Calculated properties

Crystal & Method & Remark & Result \\
\hline
a-Al0.5Y0.5O1.5 & r²SCAN+rVV10 & a learned potential made the glass; this method failed its lab check; its conductivities tend to be low & κAF(300 K) 0.942 W/m·K; heat diffusivity at 300 K 0.402 mm²/s \\
a-Ge0.25Sb0.24Te0.18Se0.33 & r2SCAN & a learned potential made the glass & ε(0) 30.753 \\